Calculated properties

When the reaction O-H* + Si2H6 → O-SiH3* + SiH4 on amorphous SiO2 surface bearing 4.1 OH groups per nm² (simulation cell cross-section 1.45 nm²) is calculated with optB88-vdW//r2SCAN+rVV10 (remark: not checked against measurements; one patch of a glass that a learned potential made; the slab has a lower form), the ΔE_rxn (separated reactants → separated products) is -1.20 eV. When the surface reaction Ru(CH3)Cl3* + H* → RuCl3* + CH4* on the Al-terminated RuAl(100) surface is calculated with r2SCAN+rVV10//rev-vdW-DF2 (remark: this method puts whole depositions too far uphill; a bond is so stretched that an adsorbate may be little more than its pieces), the ΔE of reaction with adsorbates at infinite separation is 0.25 eV. We ran r2SCAN+rVV10//rev-vdW-DF2 on the reaction P2* → 2 P* on Al-terminated θ-CuAl2(001) (remark: not checked against measurements; the surface itself rearranges) and found that its ΔE of reaction with adsorbates at infinite separation is -1.43 eV. When the I-transfer step from adsorbed AlHI2 to the Mo(110) surface, AlHI2* → AlHI* + I* is calculated with r2SCAN+rVV10//rev-vdW-DF2 (remark: this method puts whole depositions too far uphill; a bond is so stretched that an adsorbate may be little more than its pieces; an adsorbate has partly split), the ΔE of reaction with adsorbates at infinite separation is -0.15 eV.